First-principles data

When neutral interstitial H (H(i)) in TiIrGe (No. 62) (supercell size: 24 atoms, reference: pure elements) is calculated with DFT-r2SCAN, the formation energy is 0.29 eV.
We ran DFT-PBEsol on Cs2Pt3S4 (No. 69) and found that its bulk modulus is 25 GPa.
We ran optB88-vdW on a neutral Zn-on-La antisite (site 1 of 2) in La3ZnO6 (Cmc21) (40-atom cell, from the pure elements) (remark: doubtful: it includes the strain energy of another functional's geometry) and found that its formation energy is 8.53 eV.
We ran r2SCAN+D3(BJ)-ATM+SOC on tetracalcium trialuminate (Ca4Al6O13) (No. 217) and found that its computed widest gap near the Fermi level is 4.547 eV and its computed gap between filled and empty levels is 4.547 eV.
We ran PBEsol+DMFT on Ti3TaRu2 (No. 123) and found that its largest lasting moment of a d shell in the paramagnet is 0.069 μB and its largest instantaneous moment of a d shell is 1.590 μB.
We ran DFT (LDA) on HfWSi (No. 62) and found that its density of states within about 0.4 eV of the Fermi level is 0.402 states/eV per atom.
We ran DFT-HSE06 on Ti substituting for Zr in ZrNi3Ge2 (P63/mmc) (1 in 6) and found that its substitution energy is 1.06 eV.
We ran DFT-HSE06 on La4HfTi2O12 (No. 148) and found that its formation energy is -3.59 eV per atom.